DFT results

1. As3AlB2N6 (space group Amm2): rev-vdW-DF2 (remark: doubtful) density of states N(E) averaged over approximately EF ± 0.4 eV 0.251 states/eV per atom